| Formula | Space group | Case | Method | Bader charge on B for defect charge state q = +1 [e] |
|---|---|---|---|---|
| ceria (CeO2) | Fm-3m | B on Ce's site | r²SCAN | 2.41 |